DFT results

rutile SnO2 (P42/mnm), W on Sn's site, in its lowest form at each charge; r2SCAN meta-GGA (remark: not checked against measurements); Ω$_{rel}$ for q = +2 with E$_{F}$ at the valence-band maximum -4.1 Å³; trace of the relaxation volume tensor for q = +2, E$_{F}$ at the CBM 13.1 Å³; biaxial strain coefficient of the formation energy ((001) plane, tensile strain positive) in charge state +2, Fermi energy at the valence-band maximum 61 meV/%; dE^f/dε under [100] uniaxial tension, charge state +2, E$_{F}$ = E$_{V}$ 12 meV/%